Simulation summary

| Crystal | System | Theory | Remark | Result |
|---|---|---|---|---|
| first transition state in the aqueous cleavage of the Si-Si bond of Si(SiH3)(NH2)(OH)-SiH3 (a cluster model of silicon with nitrogen) by OH⁻ | 3 further explicit waters, etchant at 1 mol/L, associative path; at this point: Si-O forms | B3LYP-D4/C-PCM | - | Si-Si distance (bond to the leaving group) 2.381 Å; magnitude of the imaginary frequency 152 cm-1; Si-O distance (forming bond) 2.411 Å; angle between the forming bond and the bond to the leaving group 176 degrees |
| reaction Ir(EtCp)(cod)* → Ir(cyclo[C(CHCH3)CHCHCHCH])(cod)* + H* on Ir(111) precovered with 5.0 O per nm² | 1.61 nm² cell, cod: 1,5-cyclooctadiene | harmonic transition-state theory on RPBE//rev-vdW-DF2 | may be too fast, as any rise to the separated fragments isn't counted | log10 of the forward rate constant in s⁻¹ (200 °C) -0.8; log10 of the forward rate constant in s⁻¹ (300 °C) 1.6; log10 of the forward rate constant in s⁻¹ (400 °C) 3.3 |